Simulation summary

* barium zirconium titanium oxide Ba2ZrTiO6 (Fm-3m, no. 225), +2% biaxial strain in the (001) plane: DFT-PBEsol strain energy per atom 11.29 meV atom⁻¹, average in-plane stress (σ_xx + σ_yy)/2 (tensile > 0) 6.417 GPa
* monoclinic Na2CO3, +3% uniaxial strain along [001], other dimensions held: DFT-PBEsol strain energy per atom 1.571 meV atom⁻¹, uniaxial stress (+ tensile, − compressive) 1.810 GPa